DFT results

With HSE06, we obtain for a neutral As vacancy (V_As) (site 3 of 7) in In5Ga2As7 (R3m) (42-atom cell, μ_i = μ_i(pure element)) (remark: doubtful: it includes the strain energy of another functional's geometry) a defect formation energy of 2.97 eV. With r²SCAN, we obtain for the (010) face of ordered GaP0.75Sb0.25 (Cm) (slab thickness = 4.0 Å) an ionization energy of 5.58 eV. With HSEsol, we obtain for the (0001) face of La2Pd6B (R-3m) (slab thickness = 20.5 Å) an electronic density of states near the Fermi level (within about 0.2 eV) of 0.257 states/eV per atom. Calculations on PdFe3CuNi2 (P1) with HSE06 (remark: doubtful: it includes the strain energy of another functional's geometry) yield an energy relative to the composition-weighted average of PdCu4Ni2 and PdFe4Ni2 in their P-1 forms of -32.04 meV atom⁻¹. Calculations on the (110) face of RhPt4 (I4/m) (slab thickness = 8.7 Å) with LDA yield a calculated energy gap of 0.00 eV. With HISS, we obtain for DyNiSb2 (P4/nmm) a total magnetic moment per atom of 1.27 μ_B/atom. Calculations on FeNi4 (I4/m) with EAM (force field) yield a Voigt–Reuss–Hill shear modulus of 72.89 GPa, a VRH Young's modulus of 190.4 GPa, a Voigt-Reuss-Hill Poisson ratio ν_VRH of 0.306, a polycrystalline longitudinal sound velocity of 5.466 km/s, a v_t (polycrystal) of 2.887 km/s and an elastic-constant Debye temperature T_D of 431.6 K. With rev-vdW-DF2, we obtain for a neutral H interstitial in Hf3P (Cmcm) (24-atom cell) an electronic density of states near the Fermi level (within about 0.4 eV) of 0.583 states/eV per atom.